Simulation summary

compound  space group  system  theory  remark  result
tantalum  Im3̄m  freestanding 1.24-nm-diameter nanowire oriented along the [111] direction, 19 atoms per unit cell, T = 300 K, transport along the wire axis  RPBE on rescaled r2SCAN geometries  not checked against measurements; functionals differ widely on its moments  ballistic conductance at E − EF = -0.2 eV 12.8 G₀; ballistic conductance at E − EF = -0.1 eV 14.7 G₀; ballistic conductance at E − EF = +0.1 eV 14.4 G₀; ballistic conductance at E − EF = +0.2 eV 12.2 G₀
iridium  Fm3̄m  freestanding 0.63-nm-diameter nanowire oriented along the [110] direction, 6 atoms per unit cell, T = 300 K, transport along the wire axis  r2SCAN  not checked against measurements; the relaxation wasn't fully converged; magnetic here, unlike the bulk, perhaps spuriously; functionals differ widely on its moments  ballistic conductance Gb 7.76 G₀; G_ballistic/A 1.91 ×10¹⁵ S/m²; ballistic conductance per unit area normalised by its bulk value 0.952; conductivity relative to bulk at the same constant relaxation time 0.634; majority-spin fraction of the ballistic conductance 38 %
Al  Fm-3m  free-standing 0.59 nm diameter [111] nanowire, 12 atoms per repeat, 300 K, current along the wire  PBEsol on rescaled r2SCAN geometries  not checked against measurements; partly reconstructed from the ideal cut; gapped, so only thermal carriers conduct and the value is very unsure  ballistic conductance Gb 0.0060 G₀; G_ballistic/A 0.0017 ×10¹⁵ S/m²; ballistic conductance per unit area normalised by its bulk value 0.0011; conductivity relative to bulk at the same constant relaxation time 0.0002
palladium silicide  P6̄2m  freestanding 0.58-nm-diameter nanowire oriented along the [21̄1̄0] direction, 12-atom Pd₈Si₄ repeat unit, axial transport at 300 K  PBEsol + non-self-consistent spin-orbit coupling on rescaled r2SCAN geometries  not checked against measurements; partly reconstructed from the ideal cut  ballistic conductance Gb 1.17 G₀; G_ballistic/A 0.349 ×10¹⁵ S/m²; ballistic conductance per unit area normalised by its bulk value 0.999; conductivity relative to bulk at the same constant relaxation time 0.431
titanium monosilicide  Pnma  freestanding 0.45-nm-diameter nanowire oriented along the [010] direction, 4-atom Ti₂Si₂ repeat unit, axial transport at 300 K  RPBE on rescaled r2SCAN geometries  not checked against measurements; a lower magnetic state may have been missed  ballistic conductance at E − EF = -0.2 eV 2.24 G₀; ballistic conductance at E − EF = -0.1 eV 1.82 G₀; ballistic conductance at E − EF = +0.1 eV 1.90 G₀; ballistic conductance at E − EF = +0.2 eV 2.00 G₀
platinum  Fm3̄m  freestanding 0.73-nm-diameter nanowire oriented along the [111] direction, 19 atoms per unit cell, T = 300 K, transport along the wire axis  PBEsol  not checked against measurements  ballistic conductance at E − EF = -0.2 eV 4.30 G₀; ballistic conductance at E − EF = -0.1 eV 5.10 G₀; ballistic conductance at E − EF = +0.1 eV 5.02 G₀; ballistic conductance at E − EF = +0.2 eV 4.52 G₀
cobalt  P6₃/mmc  freestanding 0.45-nm-diameter nanowire oriented along the [0001] direction, 6 atoms per unit cell, T = 300 K, transport along the wire axis  RPBE on rescaled PBEsol geometries  not checked against measurements  ballistic conductance Gb 4.13 G₀; G_ballistic/A 1.95 ×10¹⁵ S/m²; ballistic conductance per unit area normalised by its bulk value 1.46; conductivity relative to bulk at the same constant relaxation time 1.73; majority-spin fraction of the ballistic conductance 36 %
copper dialuminide  I4/mcm  freestanding 0.65-nm-diameter nanowire oriented along the [001] direction, 11-atom Al₇Cu₄ repeat unit, axial transport at 300 K  PBEsol on rescaled r2SCAN geometries  not checked against measurements; partly reconstructed from the ideal cut  ballistic conductance Gb 2.76 G₀; G_ballistic/A 0.646 ×10¹⁵ S/m²; ballistic conductance per unit area normalised by its bulk value 0.565; conductivity relative to bulk at the same constant relaxation time 0.368